Calculated properties

[MACE-MPA-0 (machine-learned potential)] NaLi2Ga3S3Se3 (#157): compression modulus = 46 GPa
[PBE] cesium tetrabromoaluminate (100) (#62), 12.6 Å film: conduction band minimum below the vacuum level = 2.45 eV
[r²SCAN] A15 Mo3Os, neutral Os_{Mo} center, 32-atom cell: density of states within about 0.4 eV of the Fermi energy = 0.914 states/eV per atom
[revPBE] Cd3Zn3Se3Te2S (#8): direction-averaged hole mass m_h (harmonic mean) = 0.249 m_0, mixing energy relative to CdZnSeTe and CdZnSeS in the R3m structure = -3.305 meV per atom